compound & symmetry & case & theory & remark & work function φ [eV] & expt. \\
\hline
Ca-Ag compound CaAg & Cmcm, no. 63 & (001) surface, 11.7 Å film & WC & - & 3.13 & - \\
MgZr3 & - & (111) film, about 10 Å thick, with Ti for the outermost Mg & DFT-PBEsol & - & 4.28 & - \\
RuPtO$_4$ (ruthenium platinum oxide) & Cmmm, no. 65 & (100) surface, 6.4 Å film & DFT-PBE & - & 6.27 & - \\
Pd$_2$SnGe (palladium tin germanide) & Pmn2$_1$, no. 31 & (100) surface, 7.1 Å film & DFT (LDA) & - & 4.71 & - \\
θ-tantalum nitride & P$\bar{6}$m2, no. 187 & (11$\bar{2}$0) surface, 8.8 Å film & DFT-PBE & - & 4.10 & TaN (phase not stated): work function 4.3 eV (film, approximate, gate metal) \\
Sc-Pb compound Sc$_2$Pb & P6$_3$/mmc, no. 194 & (10$\bar{1}$0) surface, 13.3 Å film & DFT-PBE & - & 3.52 & - \\
Pt$_2$GeSi & Pmma, no. 51 & (100) surface, 5.0 Å film & WC & - & 4.93 & - \\
TiGeSb & P4/nmm & (100) surface, 9.2 Å film & DFT-PBE & - & 4.22 & - \\
ZrSnS$_2$Se$_2$ & P2/m, no. 10 & sheet, 2 layers & PBE+D3(BJ) & - & 6.11 & - \\
indium & P6$_3$/mmc, no. 194 & (0001) surface, 19.0 Å film & DFT-PBEsol & - & 3.93 & In (tetragonal, In type, I4/mmm): work function 4.08 eV \\
WMoSe$_2$Te$_2$ & Pmn2$_1$, no. 31 & sheet, 3 layers & DFT-PBE & doubtful & 4.39 & - \\
NbSSe & P-3m1 & sheet, 1 layer & DFT (LDA) & doubtful & 6.07 & - \\
L10 NiPt & - & (110) surface, 5.7 Å film & DFT-PBEsol & - & 5.43 & - \\
Zr-Cu-Hg compound Zr$_4$CuHg & P4/mmm, no. 123 & (101) surface, 6.2 Å film & vdW-DF-cx & - & 2.78 & - \\
nickel monosilicide & - & (001) film, about 8 Å thick, with Al for the outermost Si & DFT-PBE & - & 3.98 & - \\
MoGeO4 & Cmmm & (010) surface, 6.7 Å film & AM05 & not the ground state; doubtful: the run may have ended in a false, metastable or unconverged electronic or spin state & 5.27 & - \\
bct tin & I4/mmm, no. 139 & (110) surface, 15.1 Å film & DFT (LDA) & - & 4.31 & Sn (phase not stated): work function 4.42 eV (polycrystal, less well substantiated, contact potential difference) \\
GeSi4C & Imm2 & (010) surface, 7.2 Å film & DFT (LDA) & - & 4.92 & - \\
CoNiSi$_2$ (cobalt nickel silicide) & - & (010) film, about 12 Å thick (on the ordered crystal's own axes), with Ir for the outermost Co & PW91 & - & 4.15 & - \\
CeFeNiSi (cerium iron nickel silicide) & Cmcm, no. 63 & (001) surface, 4.0 Å film & DFT-PBE & - & 3.84 & - \\
Zr$_3$CN$_2$ & P$\bar{3}$m1, no. 164 & (10$\bar{1}$0) surface, 5.6 Å film & DFT-PBEsol & - & 3.57 & - \\
Li-Zr-Nb-Cu compound LiZrNbCu & Pmm2, no. 25 & (010) surface, 19.5 Å film & DFT-PBE & - & 3.92 & - \\
tin carbide & P3m1, no. 156 & (11$\bar{2}$0) surface, 7.2 Å film & DFT-PBE & - & 4.20 & - \\
Mn-Fe-Co compound MnFe$_2$Co$_2$ & Imm2, no. 44 & (010) surface, 3.5 Å film & DFT-PBEsol & - & 4.68 & - \\
Ti-Ni-Al compound TiNi$_2$Al$_3$ & P$\bar{3}$m1, no. 164 & (10$\bar{1}$0) surface, 9.7 Å film & DFT (LDA) & - & 4.17 & - \\
Ru-Pt-Ni-Al compound Ru$_2$PtNi$_2$Al$_5$ & P4/mmm, no. 123 & (110) surface, 6.4 Å film & r2SCAN+rVV10 & - & 4.83 & - \\
Co-Ag-Cu compound Co$_2$AgCu$_4$ & C2/m, no. 12 & (100) surface, 10.5 Å film & vdW-DF-C09 & - & 4.60 & - \\
dibarium nitride & R$\bar{3}$m, no. 166 & (11$\bar{2}$0) surface, 3.9 Å film & DFT-r2SCAN & - & 1.69 & - \\
Ir-Cu-Al compound IrCuAl$_4$ & I422, no. 97 & (100) surface, 9.0 Å film & DFT-r2SCAN & - & 4.30 & - \\
beta-iron tetraphosphide & - & (001) surface, 19.2 Å film & DFT (LDA) & doubtful & 5.40 & - \\
MoReSe$_4$ (molybdenum rhenium selenide) & Cm, no. 8 & sheet, 1 layer & DFT (LDA) & - & 4.55 & - \\
Rh-Pt compound RhPt & R$\bar{3}$m, no. 166 & (10$\bar{1}$0) surface, 3.9 Å film & DFT-PBEsol & - & 5.37 & - \\